Calculated properties

According to PET-MAD, on a structure that it relaxed and DFT didn't, a (100) slab of pyrite-type platinum dibismuthide (Pa-3, cubic) has an adsorption energy of H by a learned potential, which relaxed the structure of -0.17 eV, an adsorption energy of CO by a learned potential, which relaxed the structure of -0.97 eV and an adsorption energy of H less that of CO by a learned potential, which relaxed the structure of 0.79 eV. At the r²SCAN+rVV10 level, TlCuHfS3 (Cmcm, orthorhombic) shows a calculated band gap of 1.0 eV. According to r2SCAN, ScFeSi (Pnma, orthorhombic) has a magnetic moment of 0.0 μB per atom. According to VASP (PBEsol), GaAs, doped with 10^18.4 cm⁻³ Zn, grown at 400 °C with anion share 0.6 (remark: an upper limit) has a log10 of the compensating charge per cm³ of 12.